Simulation summary

When hexagonal Ac1 Pt3 (space group P6₃/mmc, no. 194) is calculated with DFT-r2SCAN, the mass density is 16.74 g/cm^3, the energy relative to competing phases is 23 meV atom⁻¹, the atomisation energy per atom is 6.11 eV atom⁻¹ and the DOS(E_F) is 0.60 per eV per atom.
When rhombohedral Co4 Mn3 Si1 (space group R-3m, no. 166) is calculated with DFT-r2SCAN, the mass density is 7.97 g/cm^3, the energy relative to competing phases is 36 meV atom⁻¹, the atomisation energy per atom is 4.45 eV atom⁻¹ and the DOS(E_F) is 0.54 per eV per atom.
We ran DFT-r2SCAN on trigonal Al1 Cu2 Ga1 O4 (space group P-3m1, no. 164) and found that its mass density is 5.74 g/cm^3, its energy relative to competing phases is 11 meV atom⁻¹ and its atomisation energy per atom is 5.07 eV atom⁻¹.
When HfZrN2 (space group R-3m) is calculated with DFT-r2SCAN, the mass density is 10.44 g/cm^3, the energy relative to competing phases is 50 meV atom⁻¹, the atomisation energy per atom is 7.33 eV atom⁻¹ and the DOS(E_F) is 0.31 per eV per atom.
When tetragonal Ge2 Ho2 Mg1 (space group P4/mbm, no. 127) is calculated with DFT-r2SCAN, the mass density is 7.60 g/cm^3, the energy relative to competing phases is -27 meV atom⁻¹ and the DOS(E_F) is 0.25 per eV per atom.
We ran DFT (LDA) on monoclinic Nb5 Se8 (space group C2/m, no. 12) and found that its mass density is 7.18 g/cm^3, its energy relative to competing phases is 19 meV atom⁻¹ and its DOS(E_F) is 0.24 per eV per atom.
We ran DFT-r2SCAN on orthorhombic CALGO (space group Aem2, no. 39) and found that its mass density is 6.01 g/cm^3 and its atomisation energy per atom is 6.48 eV atom⁻¹.
When tetragonal Cd2 Ge1 P4 Sn1 (space group I-4, no. 82) is calculated with DFT-r2SCAN, the mass density is 4.68 g/cm^3, the energy relative to competing phases is 4 meV atom⁻¹ and the atomisation energy per atom is 3.02 eV atom⁻¹.
When triclinic nickel metavanadate (space group P-1, no. 2) is calculated with DFT-r2SCAN, the mass density is 4.42 g/cm^3, the energy relative to competing phases is -5 meV atom⁻¹ and the atomisation energy per atom is 5.69 eV atom⁻¹.
When monoclinic O4 Sb1 Y1 (space group P2₁/c, no. 14) is calculated with DFT-r2SCAN, the mass density is 5.97 g/cm^3, the energy relative to competing phases is 60 meV atom⁻¹ and the atomisation energy per atom is 5.54 eV atom⁻¹.
When weberite-type Y₃TaO₇ (space group C222₁, no. 20) is calculated with r2SCAN+rVV10, the mass density is 6.42 g/cm^3, the energy relative to competing phases is -14 meV atom⁻¹ and the atomisation energy per atom is 7.53 eV atom⁻¹.
When orthorhombic Ag1 Sn2 Te3 (space group Immm, no. 71) is calculated with r2SCAN+rVV10, the mass density is 7.04 g/cm^3, the energy relative to competing phases is 14 meV atom⁻¹, the atomisation energy per atom is 3.16 eV atom⁻¹ and the DOS(E_F) is 0.34 per eV per atom.
When Y4ZnGa3 (space group Im-3m) is calculated with DFT-r2SCAN, the mass density is 5.78 g/cm^3, the energy relative to competing phases is 68 meV atom⁻¹ and the DOS(E_F) is 0.45 per eV per atom.
We ran r2SCAN+rVV10 on cubic Ba1 Mg1 O6 Sr1 W1 (space group F-43m, no. 216) and found that its mass density is 6.89 g/cm^3, its energy relative to competing phases is 11 meV atom⁻¹ and its atomisation energy per atom is 6.22 eV atom⁻¹.
We ran DFT-r2SCAN on Aurivillius-phase strontium bismuth tantalate (space group Cmc2₁, no. 36) and found that its mass density is 8.66 g/cm^3, its energy relative to competing phases is -19 meV atom⁻¹ and its atomisation energy per atom is 6.02 eV atom⁻¹. In the lab, SrBi2Ta2O9 (Cmc21) shows a density of 8.801 g/cm³ (from XRD lattice parameters).
We ran DFT-r2SCAN on ScBe13 (space group Fm-3c) and found that its mass density is 2.13 g/cm^3, its energy relative to competing phases is -26 meV atom⁻¹, its atomisation energy per atom is 3.99 eV atom⁻¹ and its DOS(E_F) is 0.20 per eV per atom. In experiments on it, the density is 2.088 g/cm³ (X-ray density).
When monoclinic Cu3 Fe2 Mg1 O8 (space group C2/m, no. 12) is calculated with r2SCAN+U, the mass density is 5.28 g/cm^3, the energy relative to competing phases is 55 meV atom⁻¹ and the DOS(E_F) is 0.06 per eV per atom.
We ran DFT-r2SCAN on Sc2Rh3Au3 (space group P4mm) and found that its mass density is 12.68 g/cm^3, its energy relative to competing phases is 7 meV atom⁻¹, its atomisation energy per atom is 5.03 eV atom⁻¹ and its DOS(E_F) is 0.74 per eV per atom.
When SmTaN2 (space group Pnma) is calculated with DFT-r2SCAN, the mass density is 11.41 g/cm^3, the energy relative to competing phases is -8 meV atom⁻¹ and the DOS(E_F) is 0.20 per eV per atom.
When rhombohedral S1 Sb2 Te2 (space group R-3m, no. 166) is calculated with r2SCAN+rVV10, the mass density is 5.88 g/cm^3, the energy relative to competing phases is 2 meV atom⁻¹ and the atomisation energy per atom is 2.92 eV atom⁻¹.
When monoclinic Be2 Mg1 Se3 (space group Cc, no. 9) is calculated with DFT-r2SCAN, the mass density is 3.88 g/cm^3, the energy relative to competing phases is 51 meV atom⁻¹ and the atomisation energy per atom is 3.88 eV atom⁻¹.
We ran DFT-r2SCAN on tetragonal Fe3 Ge1 Mn2 (space group I4₁/amd, no. 141) and found that its mass density is 7.65 g/cm^3, its energy relative to competing phases is 98 meV atom⁻¹, its atomisation energy per atom is 4.05 eV atom⁻¹ and its DOS(E_F) is 0.51 per eV per atom.
When orthorhombic ordered InSe₀.₂₅S₀.₇₅ (space group Pmn2₁, no. 31) is calculated with r2SCAN+rVV10, the mass density is 4.36 g/cm^3, the energy relative to competing phases is 143 meV atom⁻¹ and the atomisation energy per atom is 3.36 eV atom⁻¹.
We ran DFT-r2SCAN on monoclinic Ge1 Mg1 O8 P2 (space group C2/m, no. 12) and found that its mass density is 3.79 g/cm^3, its energy relative to competing phases is 29 meV atom⁻¹ and its atomisation energy per atom is 5.30 eV atom⁻¹.
We ran DFT-r2SCAN on triclinic Cu2 Ge1 S3 Te1 Zn1 (space group P1, no. 1) and found that its mass density is 4.95 g/cm^3, its energy relative to competing phases is 49 meV atom⁻¹ and its atomisation energy per atom is 3.48 eV atom⁻¹.
When triclinic Al2 Ca1 N6 Si2 Sr1 (space group P1, no. 1) is calculated with DFT-r2SCAN, the mass density is 3.71 g/cm^3, the energy relative to competing phases is 12 meV atom⁻¹ and the atomisation energy per atom is 5.58 eV atom⁻¹.
When monoclinic N6 Sc1 Ti4 (space group C2/m, no. 12) is calculated with DFT-r2SCAN, the mass density is 4.63 g/cm^3, the energy relative to competing phases is 64 meV atom⁻¹, the atomisation energy per atom is 6.46 eV atom⁻¹ and the DOS(E_F) is 0.21 per eV per atom.
We ran r2SCAN+U on monoclinic Cl2 Cu2 O6 Se2 Sr1 (space group P2₁, no. 4) and found that its mass density is 4.30 g/cm^3 and its energy relative to competing phases is -13 meV atom⁻¹.
When SiTeS (space group Pbcm) is calculated with DFT-r2SCAN, the mass density is 3.27 g/cm^3, the energy relative to competing phases is 31 meV atom⁻¹ and the atomisation energy per atom is 3.69 eV atom⁻¹.
When tetragonal O4 Sn1 V1 (space group I4₁md, no. 109) is calculated with r2SCAN+U, the mass density is 5.90 g/cm^3 and the energy relative to competing phases is 40 meV atom⁻¹.
We ran DFT-r2SCAN on orthorhombic Cu2 S4 Sn1 Tl2 (space group Ibam, no. 72) and found that its mass density is 6.28 g/cm^3, its energy relative to competing phases is 35 meV atom⁻¹ and its atomisation energy per atom is 3.42 eV atom⁻¹.
We ran DFT-r2SCAN on Mg2InSbN4 (space group Pmn21) and found that its mass density is 5.09 g/cm^3, its energy relative to competing phases is 7 meV atom⁻¹ and its atomisation energy per atom is 3.89 eV atom⁻¹.